[r2SCAN + Boltzmann transport with a constant relaxation time] Pt2LuSi2 (space group #139), r2SCAN-optimized geometry (remark: this method missed its lab check on Hall coefficients for a constant mean free path; a component's sign depends on the scattering that is assumed): ordinary low-field Hall coefficient RH for B ∥ a at 295 K (negative for electrons) = 1.74 ×10⁻¹⁰ m³/C, weak-field ordinary Hall constant at 295 K for a c-axis field (positive if hole-like) = -0.883 ×10⁻¹⁰ m³/C, orientation-averaged normal Hall coefficient at 295 K (low field, negative for n-type conduction) = 0.866 ×10⁻¹⁰ m³/C
[r2SCAN on r2SCAN+rVV10 geometries] slab model of the orthorhombic Pca21 HfO2 (111) surface (free-standing, 4 cation layers), c as the polar axis, 1×2 slab, 1 O²⁻ removed from the negative side and placed on the positive side in each 90 Å² cell (remark: not checked against measurements): surface energy (mean of both faces) = 1.4 J/m², E − E(bulk monoclinic P21/c) = 562.3 meV per cation, bulk energy of the parent phase with respect to monoclinic P21/c bulk = 61.7 meV per cation, surface charge-pair formation energy E_f with respect to the clean film (per pair, negative when favoured) = -0.410 eV, vacuum level on the side the polarization points toward minus that on the opposite side = 0.36 eV
[PBEsol on rescaled r2SCAN geometries] tantalum(IV) carbide (space group #225), Cl diffusing interstitially, in its equilibrium configuration Cl kicks out a host C atom and occupies its site (remark: not checked against measurements; the small cell strains the interstitial, raising its energy; the small cell strains the saddle, raising its energy; a lower path may have been missed): migration energy for three-dimensional diffusion excluding zero-point energy = 3.25 eV, 3D diffusion barrier with r2SCAN zero-point correction = 3.25 eV
[ωB97M-V//ωB97X-D3(BJ)] the gas-phase dissociation GeMeF2⁻ → GeF2 + CH3⁻ (remark: not checked against measurements): dissociation energy at 0 K = 3.41 eV
[r2SCAN+rVV10 with HSE06 band edges] indium monophosphide, Cl_P defect, under the most favourable growth conditions for the dopant, Δμ_Cl = -2.02 eV and Δμ_P = -0.71 eV relative to the elemental phases (remark: not checked against measurements): formation energy at the VBM for charge state +2 = -0.48 eV, formation energy at the VBM for charge state 0 = 2.00 eV, formation energy (EF = Eg/2) = 0.94 eV
[scalar-relativistic r2SCAN] two-atom system of uncharged Cr and Re in free space, sign convention: + for a positive Re end, state: lowest found: dipole moment at a separation of 1.3 Å = -0.09 D, dipole moment at a separation of 1.4 Å = -0.02 D, dipole moment at a separation of 1.5 Å = 0.06 D, dipole moment at a separation of 1.6 Å = -2.21 D, dipole moment at a separation of 1.8 Å = -0.57 D, dipole moment at a separation of 2 Å = -0.88 D
[PBE0-D3(BJ)] gas-phase reaction GaMe2(NHiPr) → GaMe2 + NHiPr: d_reactant(Ga-N), leaving ligand = 1.818 Å, total Wiberg-Mayer bond order to the leaving ligand = 1.04, relaxed force constant of the breaking bond = 357 N/m, QTAIM charge of the leaving ligand in the reactant = -0.56 e, vertical electronic dissociation energy (unrelaxed fragments) = 373 kJ/mol
[PBEsol + Boltzmann transport with a constant mean free path] CuZr2 (space group #139), r2SCAN-optimized geometry (remark: the same calculation in r2SCAN missed its lab check; the lattice has imaginary phonons at 295 K in one or more functionals; the mean Hall coefficient's sign depends on the scattering that is assumed): ordinary low-field Hall coefficient RH for B ∥ a at 295 K (negative for electrons) = -3.78 ×10⁻¹⁰ m³/C, weak-field ordinary Hall constant at 295 K for a c-axis field (positive if hole-like) = -3.08 ×10⁻¹⁰ m³/C, orientation-averaged normal Hall coefficient at 295 K (low field, negative for n-type conduction) = -3.55 ×10⁻¹⁰ m³/C
[HSE06 on r2SCAN geometries] amorphous oxide of In and Ga in the atomic ratio 1:2, O atom (bonded to 2 In and 1 Ga; 3.55 Å from the defect) at an O vacancy holding one H (charge -1; as H on metal; the missing O was bonded to 4 In; nearest metals In at 2.0 Å, In at 2.1 Å, In at 2.2 Å, In at 2.8 Å and Ga at 3.3 Å) (remark: such values missed their lab check; a learned potential made the glass; metals trap two of the electrons, and in HSE06 such forms are almost never as stable as charge +1; the sign means little, as η is near 1): electric quadrupole coupling constant C_Q of the O-17 nucleus = 3.51 MHz
[transition-state theory on CCSD(T)//PBE0-D3(BJ)] the gas-phase reaction GaMe2(tBu) → GaHMe2 + Me2C=CH2 (remark: not checked against measurements): lg(k∞/s⁻¹) at T = 200 °C = -4.8, lg(k∞/s⁻¹) at T = 300 °C = -1.8, lg(k∞/s⁻¹) at T = 400 °C = 0.3
[r²SCAN] HfZrO4 (space group Pc), Si on Hf's site, polar orthorhombic phase, Hf and Zr in alternate (001) planes, charge 0 (remark: such values missed their lab check): O 1s XPS binding energy shift from the pristine host (initial-state approximation, one atom 3.4 Å away from the defect center) = 0.02 eV
[PBEsol (partly with r2SCAN force constants) + T-matrix and Boltzmann transport] α-aluminum(III) oxide, C_O defect, defect charge -1, spin moment 1 μB, 1×10²⁰ defects per cm³, phonon-electron scattering not included (remark: the same calculation in r2SCAN missed its lab check on dopants that give free carriers; leaves out scattering by the defect's spin or reorientation): average phonon-defect relaxation rate 1/τ at 2 THz, mass mismatch only = 0.0017 ns⁻¹, average phonon-defect relaxation rate 1/τ at 3 THz, mass mismatch only = 0.0083 ns⁻¹, average phonon-defect relaxation rate 1/τ at 4 THz, mass mismatch only = 0.026 ns⁻¹, average phonon-defect relaxation rate 1/τ at 6 THz, mass mismatch only = 0.14 ns⁻¹, average phonon-defect relaxation rate 1/τ at 8 THz, mass mismatch only = 0.30 ns⁻¹, average phonon-defect relaxation rate 1/τ at 12 THz, mass mismatch only = 6.7 ns⁻¹
[rev-vdW-DF2] iron interstitial embedded in the layer of an unsupported 2H-MoSe2 monolayer (remark: the same atoms are lower as another defect; not checked against measurements): defect formation energy in the neutral charge state, with the Fe chemical potential set by bcc Fe = 3.31 eV
[r²SCAN] amorphous oxide of Ga and Zn in the atomic ratio 2:1, Ga atom (with a share of the trapped electrons; neighbours O at 1.84, 1.88 and 2.00 Å; nearest metal Zn at 2.49 Å; 2.49 Å from the defect) at interstitial H (charge -1; as a hydroxyl; nearest metals Ga at 2.5 Å, Ga at 2.5 Å, Zn at 2.6 Å, Zn at 2.7 Å and Ga at 3.1 Å) (remark: not checked against measurements; a learned potential made the glass; metals trap two of the electrons, and in HSE06 such forms are almost never as stable as charge +1; includes a lasting rearrangement of the glass; without the cell's charged background, about 0.2 eV higher per unit of positive charge; with the core hole its sign may differ): initial-state chemical shift of the Ga 1s binding energy from its mean in the defect-free film = 0.16 eV, Ga 1s binding energy shift in the initial-state approximation, relative to the same atom without the defect = 0.34 eV
[r2SCAN+rVV10] clean NiSi(010) (Pnma setting, b the shortest axis), reaction [C4H9S]* + HfCl4 → Cl* + [C4H9S]HfCl3 at a full inhibitor layer of butanethiol (bound by BuSH → C4H9S* + H*; 4.4 per nm²), less one molecule per cell,, 1.13 nm² supercell (remark: not checked against measurements; from a constrained structure, not a true saddle; the reference layer relaxed to a lower form; the slab has a lower form): ETS relative to the separated reactants = -0.92 eV, activation energy from the adsorbed state = 0.48 eV
[RPBE//rev-vdW-DF2] SiBr2CH3(a) → CH3(a) + SiBr2(a) at the Si-terminated WSi2(112) surface, tetragonal polymorph (remark: only an estimate, as no saddle converged): activation energy (Ea) relative to the adsorbed reactant state = 1.31 eV
[r²SCAN] TiAl2 (space group #65), Ti_Al-V_Al pair, in the setting with a < b (remark: not checked against measurements; uses lower magnetic states in which it wasn't relaxed): pressure derivative of the migration enthalpy, ∂Hm/∂p, for hops along c = 2.7 Å³, harmonic TST attempt frequency (Vineyard) for hops along c = 7.7 THz, modulus of the saddle-point imaginary phonon frequency for c-axis migration = 4.6 THz
[r²SCAN] ruthenium monoaluminide (space group #221), strained along the (111) plane normal, no lateral cell relaxation (remark: run without spin, though a magnetic state lies lower at the highest stress; past the first instability in r2SCAN): Cauchy stress at 36% tensile strain = 33.2 GPa, Cauchy stress at 39% tensile strain = 33.0 GPa, Cauchy stress at 42% tensile strain = 32.7 GPa
[HSE] aluminium arsenide, Ru_i defect (remark: a lower state may be missing; this method missed its lab check on levels): 300 K emission peak width (FWHM) for capture of a CBM electron by the +1 charge state = 0.28 eV
[HSE] Nd-doped wurtzite GaN with Nd on 8.33% of cation sites, unstressed, disorder represented by a single Ga44Nd4N48 quasirandom cell (remark: not checked against measurements): κ⊥ (static, perpendicular to c, fixed strain) = 10.18, static dielectric constant along c at fixed strain = 11.59
[PBEsol on rescaled r2SCAN geometries] Ir (space group Fm-3m), free-standing 1.11 nm thick (111) film, 5 atomic layers, with 7.8 N atoms/nm² adsorbed in an ordered layer on the top face (remark: this method missed its lab check on elements' work functions): work function Φ averaged over both faces = 5.91 eV
[B3LYP-D4/C-PCM] reaction of the HF2⁻ ion with SiH(GeH3)2-H (a cluster model of SiGe) in water that breaks the Si-H bond, 3 additional explicit water molecules, 1 M etchant, associative mechanism (remark: this method missed its lab check): Gibbs free energy increase at 25 °C between the two points that define the ωB97M-V barrier = 97.0 kJ/mol
[r²SCAN] MoP (space group P-6m2), free-standing 1.75 nm thick (0001) film, 11 atomic layers, both faces Mo-terminated: optimized spacing between layers 1 and 2, counted from the top surface = 1.392 Å, optimized spacing between layers 2 and 3, counted from the top surface = 1.687 Å, optimized spacing between layers 3 and 4, counted from the top surface = 1.574 Å
[PBE0-D3(BJ)//ωB97X-D3(BJ)] gas-phase electron-impact dissociative ionization CHBr2 + e⁻ → H⁺ + CBr2 + 2e⁻ (remark: not checked against measurements): minimum energy thermochemically required for the reaction at 0 K = 17.46 eV